Calculated properties

Crystal; Symmetry; Method; Result
cubic Ca2AuAs; Fm-3m; PBE; average volume per atom 24.0 A^3/atom
monoclinic NiV2O6; P21/c; PBEsol; ΔHf -1.99 eV/atom
rhombohedral La2Ir5B2; R-3m; r2SCAN; B0 208 GPa
trigonal LiMgAlAs2; P3m1; PBE; total magnetic moment per atom 0.00 μB/atom